Computed values

| Crystal | System | Method | Remark | Electron affinity (from the bulk band edge, mean of both faces) [eV] |
|---|---|---|---|---|
| a free-standing (100) film of 6 cation layers cut from rutile (P42/mnm) TiO2 | bare | one-shot HSE06 on r2SCAN+rVV10 orbitals and geometries | not checked against measurements; one-shot gaps come out too wide in this compound; the k-mesh can miss a band edge | 4.56 |
| unsupported 6-cation-layer HfO₂ (100) slab cleaved from the centrosymmetric orthorhombic Pbcn phase | indexed on a 4.9 × 5.7 × 5.2 Å cell, with 1 HF taken up on each face per 30 Å² cell | r2SCAN+rVV10 | not checked against measurements; sensitive to the arrangement of H; the k-mesh can miss a band edge | 2.99 |
| unsupported (100) nanosheet comprising 6 cationic layers of m-ZrO₂ (P21/c) | at -1.5% biaxial strain, bare | HSE06 on r2SCAN+rVV10 geometries | not checked against measurements; the k-mesh can miss a band edge | 3.10 |
| unsupported 4-cation-layer Hf₀.₅Zr₀.₅O₂ (100) slab cleaved from the centrosymmetric orthorhombic Pbcn phase | indexed on a 4.9 × 5.7 × 5.2 Å cell, Hf and Zr in alternate planes, bare | HSE06 on r2SCAN+rVV10 geometries | not checked against measurements; the k-mesh can miss a band edge | 2.43 |